First-principles data

Q: What does r²SCAN give for Mg3Al4 (space group R-3m)?
A: The bandwidth of hyperbolic dispersion is 0.00 eV and the mean interband ε″ (800–2500 nm) is 59.